When the (0001) surface plane of Ti6Pb2O [#164] is calculated with DFT-r2SCAN, the adsorption energy of F by r2SCAN is -2.96 eV.